[DFT-LDA] hexagonal Mn2CSb in P6_3/mmc, no. 194, cell parameters taken from Nb2CSb: density of states N(E) averaged over approximately EF ± 0.2 eV = 0.562 states/eV per atom, spin polarization around the Fermi energy = -8.00 %, largest atomic spin magnetic moment = 2.354 μ_B
[GGA-PBEsol] trigonal AlInBSb3 in P3m1, no. 156: density of states N(E) averaged over approximately EF ± 0.2 eV = 0.113 states/eV per atom, isotropic shear modulus μ (Hill approximation) = 27.43 GPa, aggregate Young's modulus Y (VRH) = 70.74 GPa, elastic constant C11 = 86.51 GPa, elastic constant C12 = 35.88 GPa, elastic constant C13 = 33.63 GPa
[HSE06 hybrid DFT] tetragonal PtNb2 in I4/mcm, no. 140, +1.6% (001) biaxial strain: density of states N(E) averaged over approximately EF ± 0.2 eV = 0.660 states/eV per atom, elastic strain energy = 12.96 meV atom⁻¹, mean in-plane stress (negative in compression) = 7.258 GPa
[DFT-LDA] tetragonal Cu2AgMg in P4/mmm, no. 123: density of states N(E) averaged over approximately EF ± 0.2 eV = 0.286 states/eV per atom, Fermi velocity averaged over the Fermi surface = 10.94 10⁵ m/s
[GGA-PBEsol] trigonal Hf3SnCGe3 in P3m1, no. 156, cell parameters taken from SnPb3CGe3: density of states N(E) averaged over approximately EF ± 0.2 eV = 0.286 states/eV per atom
[GGA-PBEsol] cubic Cu4AgNb in F-43m, no. 216: density of states N(E) averaged over approximately EF ± 0.2 eV = 0.472 states/eV per atom, isotropic shear modulus μ (Hill approximation) = 78.63 GPa, aggregate Young's modulus Y (VRH) = 205.3 GPa, elastic constant C11 = 262.1 GPa, elastic constant C12 = 133.4 GPa, elastic constant C44 = 89.92 GPa
[MS-PBEl] tetragonal Ru2LuP2 in I4/mmm, no. 139: density of states N(E) averaged over approximately EF ± 0.2 eV = 0.347 states/eV per atom
[r2SCAN meta-GGA] trigonal AlMoN2 in P3m1, no. 156: density of states N(E) averaged over approximately EF ± 0.2 eV = 0.735 states/eV per atom, Fermi velocity averaged over the Fermi surface = 2.347 10⁵ m/s